DFT results

Q: What does optB86b-vdW give for a parallel bilayer of MgBr2 on SnSe2 in AbC AbC stacking (sites lettered from the bottom, anions in capitals, strained to a common lattice) (remark: not checked against measurements)?
A: The theoretical bandgap is 0.73 eV.

Task: estimate the r2SCAN-D4/SMD//B3LYP-D4 result for cleavage of the In–O bond of In(OH)$_{2}$(H$_{2}$O)–OSi(OH)$_{3}$, a molecular model of indium silicate, by H$_{2}$O$_{2}$ in aqueous solution with retention of the O–O linkage (3 additional explicit H₂O, etchant at 1 mol L⁻¹, path starting with binding of the new group at the metal center) (remark: this method missed its lab check; the change with temperature is unreliable; a structure keeps a stray imaginary mode; the metal has fewer neighbors than in many solids, so may react far more easily than its film; the metal may hold too few waters; ωB97M-V's barriers on metals are below measured ones; forms with a further bridge, which can be much lower, were left out).
Answer: common logarithm of the transition-state theory (TST) rate per bond per second in 1 molar etchant at 80 °C 6.9

Q: What does harmonic transition-state theory on optB88-vdW//rev-vdW-DF2 give for H abstraction from CH$_{3}$OH* forming CH$_{3}$O* and H* on Rh(111) functionalized with 1.3 acac per nm² (1.57 nm² cell, acac: acetylacetonate) (remark: the same calculation in rev-vdW-DF2 missed its lab check on clean surfaces' barriers; any barrier to entering the layer is left out)?
A: The log10 of the reactive uptake coefficient at 300 °C, excluding site blocking by the layer is -2.8.

Task: estimate the RPBE//r2SCAN+rVV10 result for the reaction O-H* + SiMe3(NMe2) → O-SiMe3* + HNMe2 (first ligand exchange) on hydroxylated monoclinic ZrO2(-111), with 2.3 terminal OH, 2.3 bridging OH and 2.3 H2O per nm² (1.33 nm² cell) (remark: r2SCAN+rVV10 missed its lab check on barriers).
Answer: activation barrier (largest energy increase from a minimum to a saddle) 0.78 eV, E(TS) − E(separated reactants) 1.27 eV and reverse barrier, largest rise from a minimum to a saddle 0.96 eV

Q: What does r2SCAN on r2SCAN+rVV10 geometries give for one Ne atom in non-crystalline MgAl$_{2}$O$_{4}$ (remark: not checked against measurements; a learned potential made the glass)?
A: The solution energy at the most stable site (relative to the free gas, negative if bound, median of 5 cells) is 0.40 eV.

Q: What does rev-vdW-DF2 give for H-MoSTe/MoSe$_{2}$ heterobilayer (top/bottom) in AbA/BcB stacking, upper layer Te-Mo-S bottom to top (stacking listed bottom to top, anions in uppercase, layers strained to a common in-plane lattice constant) (remark: not checked against measurements; sensitive to the choice of valence shells)?
A: The van der Waals gap (distance between facing atomic planes) is 3.389 angstrom.

Task: estimate the ωB97M-V//ωB97X-D3(BJ) result for the gas-phase reaction Hf(CH3O)(MeCp)2(CH3) + cyclo[NHSiH2NHSiH2] → Hf(NHSiH2NHSiH2(cyclo[C(CH3)CHCHCHCH]))(CH3O)(MeCp)(CH3) (second reactant: a molecular model of a silazane ring of two Si; surface modeled: silicon nitride) (remark: not checked against measurements; the new group bends back onto the metal, which a surface may not allow; a structure keeps a stray imaginary mode).
Answer: enthalpy of reaction at 298 K 1.6 kJ mol⁻¹, Δ$_{r}$G(100 °C, 1 bar) 66.8 kJ mol⁻¹, Δ$_{r}$G(200 °C, 1 bar) 85.5 kJ mol⁻¹, Δ$_{r}$G(300 °C, 1 bar) 104.3 kJ mol⁻¹ and Δ$_{r}$G(400 °C, 1 bar) 123.0 kJ mol⁻¹

Q: What does r²SCAN give for Zn$_{\mathrm{Sn}}$–N$_{\mathrm{O}}$ in rutile tin(IV) oxide (charge +3, C1 symmetry, local vibrational mode: the 3rd highest of 3) (remark: its lab check passed, but had no case like this; may lie within the host's longitudinal optical band)?
A: The mode frequency (harmonic) is 816 1/cm and the harmonic wavenumber after ¹⁴N → ¹⁵N isotopic substitution at the defect N atom is 812 1/cm.

Q: What does HSE06 give for Va$_{\mathrm{Ga}}$–Mn$_{\mathrm{Ga}}$ in gallium mononitride (GaN) (charge +1, spin 2, about C1 symmetry, nucleus: N with 3 Ga at 1.93 Å, 5.13 Å from the atom with the most spin) (remark: a state with opposed spins is lower; the ground state is unsure)?
A: The ¹⁴N principal hyperfine coupling constant (smallest in magnitude) is -0.24 MHz, the nitrogen-14 hyperfine interaction tensor eigenvalue with the middle absolute value is -0.35 MHz, the principal ¹⁴N hyperfine coupling constant of largest magnitude is 28.0 MHz and the core polarisation term of the ¹⁴N isotropic HFCC is -9.61 MHz.

Task: estimate the HSE06 ΔSCF on r2SCAN+rVV10 geometries result for an F atom (in ClF2; bonded to Cl; F-Cl 1.65 Å) of reacted ClF3 (split into ClF2 (on O) and F (on Hf)) on fluorinated monoclinic HfO$_{2}$(001) surface with 7.6 bridging F atoms per nm² (adsorption density 0.95 nm⁻²) (remark: not checked against measurements; one of several forms of this termination; the surface is metastable, as it has a lower form; other products may be lower; less sure, as electrons probably drifted into a level that the hole pulls down).
Answer: F 1s CLS relative to gas-phase ClF$_{3}$ (F bonded to Cl, averaged over 3 atoms) -0.35 eV

Q: What does r2SCAN on r2SCAN+rVV10 geometries give for an O atom (in C5O5W; bonded to C; 3.6 Å above the adsorbate-free surface's top heavy atom; one of 4 alike) of the adsorbed product of the step W(CO)6 → W(CO)5* + CO on α-cristobalite SiO$_{2}$(101) slab with single (Q3) silanols at a coverage of 4.9 nm⁻² (adsorption density 0.61 nm⁻²) (remark: the product may have lower forms)?
A: The Bader atomic charge q(O) in the electronic ground state is -1.14 e, the Bader atomic charge q(O) in the core-hole final state, hole charge counted is -0.68 e, the adsorbate Bader electron gain in the core-hole state (overstates charge transfer) is 0.06 and the range of initial-state O 1s core-level shifts among like atoms (max − min) is 0.08 eV.

Q: What does r2SCAN+rVV10 give for a surface O atom (bonded to Ga, and to Zr of the adsorbate; 1.1 Å above the adsorbate-free surface's top heavy atom) beside reacted ZrCl4 (split into Cl3Zr (on Ga and O) and Cl (on Ga)) on bare β-Ga2O3(010) (coverage 0.73 per nm²) (remark: the surface is metastable, as it has a lower form; other products may be lower)?
A: The internuclear distance of the oxygen-gallium bond is 1.80 angstrom and the r(O_surf–Zr_ads) is 1.94 angstrom.

Task: estimate the optB88-vdW//rev-vdW-DF2 result for the reaction tmm* → CH2C(CH)CH2* + H* on Al/Ru-terminated RuAl(110) (tmm: trimethylenemethane) (remark: the same calculation in rev-vdW-DF2 missed its lab check).
Answer: forward barrier E$_{a}$,fwd, referenced to the adsorbed reactant 0.61 eV

Q: What does r2SCAN+rVV10 give for the reaction PH3(g) → PH2* + H* (dissociative adsorption; PH2 goes to the Ga atom and H to the Sb atom) at two bonded surface atoms (bare Ga and bare Sb) on clean GaAs(110) (1.35 nm² cell)?
A: The R(P-Ga) in the transition-state geometry, new bond is 2.46 angstrom, the R(H-Sb) in the transition-state geometry, new bond is 2.07 angstrom, the R(P-H) in the transition-state geometry, bond broken is 1.98 angstrom and the lower bound on the TS imaginary frequency is 661 1/cm.

Task: estimate the RPBE//rev-vdW-DF2 result for the reaction MoCp(CO)2(NO)(g) + 4 H2(g) → Mo(s) + HCN(g) + 3 CO(g) + 3 CH4(g) (remark: this method missed its lab check, putting depositions too far uphill).
Answer: reaction energy from total electronic energies -1.14 eV, Gibbs free energy of reaction at 200 °C and 1 bar partial pressure of each gas -2.59 eV, Gibbs free energy of reaction at 300 °C and 1 bar partial pressure of each gas -2.96 eV and Gibbs free energy of reaction at 400 °C and 1 bar partial pressure of each gas -3.32 eV

Q: What does harmonic transition-state theory on RPBE//rev-vdW-DF2 give for the reaction Ni(Me-amd)2* → Ni(CH3NC(CH3)NCH2)(Me-amd)* + H* on Al/Ni-terminated NiAl(110) precovered with 5.5 C2H5 per nm² (1.64 nm² cell, Me-amd: N,N'-dimethylacetamidinate) (remark: the barrier may be far too high, as the path may not begin at the reactant's lowest pose; counts from the reactant's rearranged layer; the top may be too high, as its layer is in a higher form than the reactant's; the search may have missed a lower arrangement of the layer; getting through the layer probably has a higher barrier; may be too fast, as any rise to the separated fragments isn't counted)?
A: The log10 of the reactive uptake coefficient at 300 °C, excluding site blocking by the layer is -56.1.

Task: estimate the HSE06 ΔSCF on r2SCAN+rVV10 geometries result for an O atom (in C5H4F3O2, which has no bond to the surface; bonded to C; accepting 2 H bonds from N; one of 2 alike) of reacted trifluoroacetylacetone (enol) (split into C5H4F3O2 (with no bond to the surface) and H (on N)) on NH$_{2}$/NH-terminated β-Si$_{3}$N$_{4}$(0001) with 6.0 NH$_{2}$ nm⁻² and 6.0 NH nm⁻² (adsorption density 0.67 nm⁻²) (remark: not checked against measurements; other products may be lower).
Answer: core-level O 1s binding-energy shift (relative to O bonded to C in gaseous Htfac) -3.10 eV

Q: What does r2SCAN on r2SCAN+rVV10 geometries give for a Cl atom (bonded to 2 In of the surface) of reacted SiMe3Cl (split into C3H9FSi (with F from the slab, with no bond to the surface) and Cl (on In)) on fluorinated bixbyite In$_{2}$O$_{3}$(111) at a bridging F coverage of 3.4 nm⁻² (adsorption density 0.56 nm⁻²) (remark: other products may be lower)?
A: The Bader atomic charge q(Cl) in the electronic ground state is -0.67 e, the Bader atomic charge q(Cl) in the core-hole final state, hole charge counted is 0.03 e and the adsorbate Bader electron gain in the core-hole state (overstates charge transfer) is 0.28.

Q: What does PBEsol give for the band of the antisymmetric Al-O stretch of O bonded to three Al and Hf (mixed with the motion of the slab's own bonds; one mode per cell) at the reacting site after the step O-H* + HfCl4 → O-HfCl3* + HCl on amorphous Al2O3 with 7.2 OH per nm² (1.1 nm² cell) (remark: not checked against measurements; one small patch, and a learned potential made the glass; other bonds also changed, which the equation doesn't show; the product may have lower forms; rough, from few k-points)?
A: The infrared band strength per cell, summed over the two in-plane axes is 650 km/mol.

Q: What does PBEsol ΔSCF on r2SCAN+rVV10 geometries give for a C atom (in C2H5O; bonded to 2 H, O and C) of reacted EtOH (split into C2H5O (on C) and H (on C)) on bare (100) face of diamond, reconstructed 2×1 with symmetric dimers (adsorption density 0.99 nm⁻²) (remark: other products may be lower)?
A: The C 1s binding energy (referenced to the vacuum level of the adsorbate-free surface, calibrated to one measured line) is 291.62 eV and the C 1s chemical shift referenced to the substrate's own C 1s line is 0.56 eV.

Q: What does HISS give for an As vacancy near the pseudomorphic Al$_{0.25}$Ga$_{0.75}$As/GaAs(001) interface (depth 0.7 Å in GaAs from interface 1, 4 Ga nearest neighbours) (remark: one site in one model; the defect moves or rebonds away from this site; not converged with the cell's size; the same calculation in HSE06 missed its lab check)?
A: The thermodynamic charge transition level ε(-1/-3) referenced to the GaAs valence band maximum is 1.05 eV.

Task: estimate the rev-vdW-DF2 result for gaseous Ca2(iPr-guan)4 (from the crystal with space group P$\bar{1}$, Z = 2 per primitive cell, hypothetical packing taken from the Sr analogue).
Answer: dipole moment μ 1.81 D, average length of the Ca–N bonds 2.499 angstrom, average length of the Ca–C bonds 2.952 angstrom and mean ligand-bridged Ca–Ca distance 3.374 angstrom

Q: What does LDA give for Sc-doped tetragonal (P42/nmc) ZrO$_{2}$ with Sc on 12.5% of cation sites and compensating vacancies on 3.12% of O sites (in-plane lattice fixed to the polar phase's (001) plane at +2% biaxial strain, most stable orientation of this phase, one Zr$_{28}$Sc$_{4}$O$_{62}$ special quasirandom structure) (remark: not checked against measurements; the tetragonal cell is distorted, and is tetragonal only on average)?
A: The short lattice constant of the pseudocubic cell is 5.076 angstrom, the length of the middle pseudocubic axis is 5.125 angstrom and the longest pseudocubic lattice constant is 5.251 angstrom.

Task: estimate the LAK on r2SCAN geometries result for an O atom (bonded to 1 In, 1 Ga and 2 Zn; 2.71 Å from the defect) at an O vacancy holding two H (charge +2; as one H on metal and a hydroxyl; the missing O was bonded to 3 In and 1 Zn; nearest metals In at 2.0 Å, Zn at 2.3 Å, In at 2.4 Å, In at 2.8 Å and Zn at 2.8 Å) in amorphous In-Ga-Zn-O (In:Ga:Zn = 2:1:3) (remark: such values missed their lab check; a learned potential made the glass).
Answer: NQCC C_Q for ¹⁷O 2.21 MHz

Q: What does harmonic transition-state theory on r2SCAN+rVV10//rev-vdW-DF2 give for the reaction H2* → 2 H* on Al-terminated Al3Ti(110) precovered with 11.4 Cl per nm² (1.4 nm² cell) (remark: the same calculation in rev-vdW-DF2 missed its lab check on clean surfaces' barriers; the surface itself rearranges; an adsorbed state may be short-lived; the layer has a lower arrangement that the search missed; the barrier may be far too high, as the path may not begin at the reactant's lowest pose; may include a further rebuilding of the surface; a lower path may have been missed; DFT didn't follow the whole path)?
A: The log10 of the forward rate constant in s⁻¹ at 200 °C is 3.6, the log10 of the forward rate constant in s⁻¹ at 300 °C is 4.6 and the log10 of the forward rate constant in s⁻¹ at 400 °C is 5.4.

Q: What does PBEsol on r2SCAN+rVV10 geometries give for BaTiO$_{3}$ (perovskite, 8 f.u. cell, 6 Sr in place of Ba, 6 Hf in place of Ti) (one SQS realization, cell and ions fully relaxed at 0 GPa, Cc, axes a$_{pc}$ ≤ b$_{pc}$ ≤ c$_{pc}$) (remark: not checked against measurements)?
A: The ⟨Z*$_{aa}$⟩ of Hf is 5.98 e, the average Z*$_{bb}$(Hf) is 5.98 e, the avg. Hf Born effective charge (BEC, cc component) is 5.77 e, the ⟨Z*$_{aa}$⟩ of Ti is 6.04 e, the average Z*$_{bb}$(Ti) is 6.04 e and the avg. Ti Born effective charge (BEC, cc component) is 5.60 e.

Task: estimate the r²SCAN result for an In vacancy with added 3 H near the interface of amorphous HfO2 on amorphous In2O3 (3.0 Å into the amorphous In2O3 from interface 1) (remark: one site in one model; one charge is only metastable; the glass itself may hold the carrier; includes a wider rearrangement of the stack; the same calculation in HSE06 missed its lab check).
Answer: E$_{t}$ − E$_{v}$ (+4/+3), a-In$_{2}$O$_{3}$ -0.30 eV

Q: What does r2SCAN-D4//ωB97X-D3(BJ) give for gaseous TeH(OtBu) (name: (tert-butoxo)hydridotellurium) (remark: not checked against measurements)?
A: The VIE is 8.11 eV, the electron affinity (adiabatic) is 0.97 eV and the vertical electron detachment energy of the anion is 1.87 eV.

Task: estimate the r²SCAN result for wurtzite-type Zn$_{0.67}$Mg$_{0.33}$O containing Al at 12.5% of cation sites and charge-balancing cation vacancies at 6.25% of cation sites (no applied stress, one quasirandom Zn$_{23}$Mg$_{16}$Al$_{6}$O$_{48}$ supercell, single-domain homogeneous reversal by way of the h-BN-type structure).
Answer: ferroelectric polarization P$_{s}$ along c, half of the total reversal 2P_s 80.3 μC/cm²

Task: estimate the rev-vdW-DF2 result for SiCl4 adsorbed on Ni/Si-terminated NiSi(111) precovered with 1.9 dmap per nm² (1.54 nm² cell, dmap: 1-dimethylamino-2-propoxide) (remark: this method missed its lab check on clean surfaces; the layer has a lower arrangement that the search missed; the clean surface's cell may differ in width).
Answer: adsorption energy penalty vs. the clean surface (positive = weaker binding) -0.05 eV

Task: estimate the PBE0-D3(BJ)//ωB97X-D3(BJ) result for the exchange reaction Ti(CH$_{3}$)Cl$_{3}$(g) + SiCl$_{4}$(g) → TiCl$_{4}$(g) + SiCl$_{3}$CH$_{3}$(g) (remark: not checked against measurements).
Answer: enthalpy of reaction at 298 K -88.3 kJ mol⁻¹

Task: estimate the detailed balance with unit sticking on r2SCAN+rVV10//rev-vdW-DF2 result for AlHCl2 adsorbed on Al-terminated Ni2Al3(10-11) (remark: the same calculation in rev-vdW-DF2 missed its lab check on binding energies).
Answer: log10 of the desorption rate constant in s⁻¹ at 200 °C -9.0, log10 of the desorption rate constant in s⁻¹ at 300 °C -4.6 and log10 of the desorption rate constant in s⁻¹ at 400 °C -1.4